DFT results

Within r2SCAN+rVV10, Mg3HgTe4 [P-43m] is found to have a formation energy of a 5 nm particle of -0.688 eV per atom.